Compound	Space group	Method	Result
SrPbWO6	P312	PBEsol	K0 83 GPa
Sc2RuNi	P4/mmm	PBEsol	heat of formation -0.56 eV atom⁻¹